Computed values

Experimentally, Ag5 S4 Sb1 (Cmc21) has a density of 6.28 g/cm³ (stephanite, calculated from X-ray cell). At the r2SCAN+rVV10 level, Ag5 S4 Sb1 (space group Cmc2₁, #36) shows a density of 6.38 g/cm³, an energy above competing phases of 6 meV/atom and a cohesive energy of 3.27 eV/atom.
At the r2SCAN, against HSE06's band edges level, an I interstitial defect in indium tin oxide In₄Sn₃O₁₂ (space group P-1, #2) shows a defect's deepest level, from the nearer band edge of 1.18 eV.
At the r²SCAN level, Ge1 O6 Te1 Zn1(10-10) (space group P321, #150) shows a surface energy of 1.27 J/m2.
At the r2SCAN+rVV10 level, 1T-VS₂ (space group P-3m1, #164) shows a barrier to sliding of 3.08 meV/Å² and a barrier to sliding, at the harder gap if there are two of 3.08 meV/Å².